Crystal & Space group & System & Method & Result \\
\hline
Sr$_2$Bi$_2$Te$_5$ & P-3m1, no. 164 & temperature: 600, carriers: electrons, doping: 19 & phonons at Γ and the response to a field (r2SCAN+rVV10) & static permittivity, as AMSET was given it 32.1; polar phonon's effective energy 15 meV \\
Ru$_3$Al$_2$B$_2$ & Cmmm, no. 65 & - & DFT-r2SCAN & net magnetic moment 0.0 μB/atom \\
Au2ZrAl & Fm-3m & gap: HSE06 & Meep, on r2SCAN & mask's difference in best focus between two pitches 6.4 nm; contrast of the mask's dense lines 94.9 % \\
Sc$_5$O$_7$ & C2/m, no. 12 & - & DFT-r2SCAN & formation energy -3.7 eV/atom \\